Calculated properties

According to PBE+D3, Ge substituting for Si in alpha-cristobalite SiO2 (P41212) (1 in 8) (remark: doubtful: it includes the strain energy of another functional's geometry) has a substitution energy of 3.80 eV.

According to MACE-MPA-0 (machine-learned potential), a Sn substitutional on Mo in ordered W0.5Mo0.5N (Pmm2) (1 in 8) has a substitution energy of 4.28 eV.

According to PBEsol, Al substituting for Si in ZrBeSi (P63/mmc) (1 in 8) has a substitution energy of 1.40 eV.

At the PBEsol level, Cu substituting for Mg (next to 1 S and 3 Se) in Mg3SSe2 (Imm2) (1 in 15) shows a substitution energy of 3.13 eV.